Calculated properties

crystal, symmetry, system, functional, remark, result
Mg3Be2Se2Te3, Imm2, -, DFT-PBEsol, -, lowest zone-center optical phonon frequency (negative if imaginary) 24.37 1/cm
C₂₆H₁₀N₄, "P1̄, #2", -, rVV10, -, lowest zone-center optical phonon frequency (negative if imaginary) 48.83 1/cm
Sn₄AgCo₁₅, "P4/mmm, #123", -, DFT-r2SCAN, doubtful, lowest zone-center optical phonon frequency (negative if imaginary) -119.1 1/cm
Hg₂Zn₂SSe₃, "R3m, #160", -, PET-MAD-S 1.6 (machine-learned potential), -, lowest zone-center optical phonon frequency (negative if imaginary) 17.44 1/cm
Zr₂CaSrO₆, "P4/mmm, #123", -, rigid-ion Morse (force field), -, lowest zone-center optical phonon frequency (negative if imaginary) -176.4 1/cm
Ni3AuIn2, P6/mmm, -, DFT (LDA), -, lowest zone-center optical phonon frequency (negative if imaginary) 28.82 1/cm
Al₄Ga₂P₃Sb₃, "P4̄m2, #115", P-4m2 order with 22% unlike pairs, PET-MAD-S 1.6 (machine-learned potential), -, lowest zone-center optical phonon frequency (negative if imaginary) 50.41 1/cm
Co₃Ru₂Si₁₀, "R3̄m, #166", -, PET-OMat-S (machine-learned potential), -, lowest zone-center optical phonon frequency (negative if imaginary) 64.53 1/cm
AgBaNaGeS₄, "I4̄, #82", -, PET-OMat-S (machine-learned potential), -, lowest zone-center optical phonon frequency (negative if imaginary) 25.02 1/cm
Au₂Ca₄O, "P2₁/m, #11", -, MACE-MPA-0 (machine-learned potential), -, lowest zone-center optical phonon frequency (negative if imaginary) -30.11 1/cm
half-Heusler YNiBi, F-43m, "+2% biaxial strain in the (001) plane, other dimensions held", optB88-vdW, -, lowest zone-center optical phonon frequency (negative if imaginary) 135.1 1/cm
Ga₂ZnCoSr, "P4/mmm, #123", -, MACE-MPA-0 (machine-learned potential), -, lowest zone-center optical phonon frequency (negative if imaginary) 34.47 1/cm
Hf₂PbBaO₆, "Pmm2, #25", -, DFT-r2SCAN, -, lowest zone-center optical phonon frequency (negative if imaginary) 36.93 1/cm
InAlGa₄N₆, "Cmmm, #65", -, DFT-HSE06, -, lowest zone-center optical phonon frequency (negative if imaginary) 128.7 1/cm
Cu₂Ni₄Fe, "C2/m, #12", -, EAM (force field), -, lowest zone-center optical phonon frequency (negative if imaginary) 100.1 1/cm
W₂NbTa, "Fm3̄m, #225", -, DFT-PBEsol, -, lowest zone-center optical phonon frequency (negative if imaginary) 159.3 1/cm
HfFeMg4, F-43m, -, SevenNet-l3i5 (machine-learned potential), not the ground state, lowest zone-center optical phonon frequency (negative if imaginary) -63.02 1/cm
MoTa₂Ti, "P4/mmm, #123", -, PET-OMat-S (machine-learned potential), -, lowest zone-center optical phonon frequency (negative if imaginary) 87.38 1/cm
Sn₄AgAuPtCo, "Cm, #8", -, PET-OMat-S (machine-learned potential), -, lowest zone-center optical phonon frequency (negative if imaginary) 47.16 1/cm
AlGaPAs, "P3m1, #156", -1.5% biaxial strain in the (0001) plane, DFT-PBEsol, -, lowest zone-center optical phonon frequency (negative if imaginary) 74.80 1/cm
FeCr₄, "I4/m, #87", -, MEAM (force field), -, lowest zone-center optical phonon frequency (negative if imaginary) 216.2 1/cm
Bi₂S₂Te, "I4/mmm, #139", -, SevenNet-0 (machine-learned potential), -, lowest zone-center optical phonon frequency (negative if imaginary) -29.29 1/cm
LiAlC, P63/mmc, -, DFT-PBEsol, -, lowest zone-center optical phonon frequency (negative if imaginary) -119.3 1/cm; one-third of the trace of the high-frequency dielectric tensor 9.799; polarization-averaged long-wavelength refractive index 3.130; refractive index difference ne − no 0.503
AlB₅N₆, "P3m1, #156", at 6 GPa, DFT-PBEsol, -, lowest zone-center optical phonon frequency (negative if imaginary) 152.1 1/cm; one-third of the trace of the high-frequency dielectric tensor 4.832; polarization-averaged long-wavelength refractive index 2.198; refractive index difference ne − no 0.051